Crystal; Symmetry; Case; Method; Energy of formation [eV]
Ca3AsP2; P-62m; As_i[0] defect, 36-atom supercell, referenced to the pure elements; r2SCAN; 1.4
La4As3Se; P2/c; v_As[0] defect (site 2 of 3), 32-atom supercell, referenced to the pure elements; PET-OMat-S (machine-learned potential); 3.8